DFT results

Compound, System, Theory, Remark, Result
"t-Hf0.5Zr0.5O2 (001) slab in vacuum (P42/nmc, 5 cation layers)", "indexed with a = 3.6 Å, b = 3.6 Å, c = 5.2 Å, alternating Hf/Zr layers, no adsorbates", HSE06 on r2SCAN+rVV10 geometries, not checked against measurements; the k-mesh can miss a band edge, average ionization potential of the two surfaces 8.34 eV; mean electron affinity of the two faces 3.16 eV; calculated band gap E_g (counting any surface states) 5.19 eV
"slab model of the orthorhombic Pca21 ZrO2 (111) surface (free-standing, 5 cation layers)", "polar axis [001], NH3-covered surfaces (1 NH3/46 Å² each)", one-shot HSE06 on r2SCAN+rVV10 orbitals and geometries, this method missed its lab check; sensitive to the arrangement of H; the k-mesh can miss a band edge, ionisation energy from the bulk band edge (polarisation's positive face) 6.09 eV; bulk-based ionization potential (IP) of the negative polar face 7.50 eV
free-standing (-201) nanosheet of β-Ga2O3 (C2/m) containing 6 layers of cations, "Miller indices referred to a 12.2 × 3.0 × 5.8 Å cell, 2×1 surface cell, 2 H2O adsorbed per 45 Å² cell on each surface", one-shot HSE06 on r2SCAN+rVV10 orbitals and geometries, not checked against measurements; sensitive to the arrangement of H; the k-mesh can miss a band edge, average ionization potential of the two surfaces 8.38 eV; mean electron affinity of the two faces 4.39 eV; calculated band gap E_g (counting any surface states) 3.97 eV
free-standing (100) slab of antipolar orthorhombic (Pbca) HfO2 with 6 cation layers, "indexing cell 10.0 Å × 5.2 Å × 5.0 Å, H2O uptake of 3 per 26 Å² per side", r2SCAN+rVV10, not checked against measurements; some molecules are loosely bound and turn easily; sensitive to the arrangement of H; the k-mesh can miss a band edge, average ionization potential of the two surfaces 7.86 eV; mean electron affinity of the two faces 2.86 eV; calculated band gap E_g (counting any surface states) 4.99 eV
"anatase TiO2 (112) (bulk I41/amd, free-standing slab, 6 cation layers)", "2 N substituted for 3 O, 1× per 29 Å² surface cell on each side", r2SCAN+rVV10, not checked against measurements; the k-mesh can miss a band edge, average ionization potential of the two surfaces 6.83 eV; mean electron affinity of the two faces 4.20 eV; calculated band gap E_g (counting any surface states) 2.63 eV
substrate-free film of 10 cation layers cut parallel to (11-20) from a wurtzite-type AlN crystal (P63mc), without adsorbed species, r2SCAN+rVV10, not checked against measurements; the k-mesh can miss a band edge, average ionization potential of the two surfaces 6.11 eV; mean electron affinity of the two faces 2.39 eV; calculated band gap E_g (counting any surface states) 3.72 eV
"slab model of the orthorhombic Pca21 HfO2 (001) surface (free-standing, 6 cation layers)", "P along [001], 1×2 supercell, 2 each of OH⁻ on the (+) polar surface and H⁺ on the (−) polar surface, Hf-site doping with 2 Sc plus 1 O vacancy per 52 Å² supercell, Sc in cation layer 1 counted from the (+) surface", one-shot HSE06 on r2SCAN+rVV10 orbitals and geometries, not checked against measurements; sensitive to the arrangement of H; the k-mesh can miss a band edge, surface ionization energy at the positive end of the polarization 7.40 eV; ionization energy (IE) at the face with negative polarization charge 6.39 eV; χ (P⁺ surface) 2.34 eV; EA (negative polar face) 1.32 eV; calculated band gap E_g (counting any surface states) 5.07 eV